## Au₆RhZr₂ in C2/m
r2SCAN results
small-sphere absorption in water over the 400–700 nm range: 12 μm²/μm³
small-sphere absorption in water over the 700–1350 nm range: 4.8 μm²/μm³

## AgRu₂Sc₃ in P4/mmm
r2SCAN results
small-sphere absorption in water over the 400–700 nm range: 18 μm²/μm³
small-sphere absorption in water over the 700–1350 nm range: 6.0 μm²/μm³

## Sr3Au4Sn2 in C2/m
r2SCAN results
small-sphere absorption in water over the 400–700 nm range: 25 μm²/μm³
small-sphere absorption in water over the 700–1350 nm range: 6.8 μm²/μm³

## AuGa₃Ge₂Mg₃ in P6̄2m
r2SCAN results
small-sphere absorption in water over the 400–700 nm range: 7.9 μm²/μm³
small-sphere absorption in water over the 700–1350 nm range: 3.2 μm²/μm³

## C₄HfSc₂Ta in P2/m
r2SCAN results
small-sphere absorption in water over the 400–700 nm range: 21 μm²/μm³
small-sphere absorption in water over the 700–1350 nm range: 8.2 μm²/μm³

## Rh4Pt3Cu in C2/m
r2SCAN results
small-sphere absorption in water over the 400–700 nm range: 9.0 μm²/μm³
small-sphere absorption in water over the 700–1350 nm range: 1.6 μm²/μm³

## NiCuAs2 in P-3m1
r2SCAN results
small-sphere absorption in water over the 400–700 nm range: 16 μm²/μm³
small-sphere absorption in water over the 700–1350 nm range: 3.0 μm²/μm³

## La5Ni2Te in I4/mcm
r2SCAN results
small-sphere absorption in water over the 400–700 nm range: 21 μm²/μm³
small-sphere absorption in water over the 700–1350 nm range: 5.9 μm²/μm³

## Si₂TiZr in P2₁/m
r2SCAN results
small-sphere absorption in water over the 400–700 nm range: 14 μm²/μm³
small-sphere absorption in water over the 700–1350 nm range: 5.2 μm²/μm³

## SnN2Te2 in C2/m
r2SCAN+rVV10 results
small-sphere absorption in water over the 400–700 nm range: 7.7 μm²/μm³
small-sphere absorption in water over the 700–1350 nm range: 1.5 μm²/μm³

## IrSe₄Ti in C2/m
r2SCAN+rVV10 results
small-sphere absorption in water over the 400–700 nm range: 12 μm²/μm³
small-sphere absorption in water over the 700–1350 nm range: 4.9 μm²/μm³

## Au₃Ga₅La₂ in Ibam
r2SCAN results
small-sphere absorption in water over the 400–700 nm range: 16 μm²/μm³
small-sphere absorption in water over the 700–1350 nm range: 6.3 μm²/μm³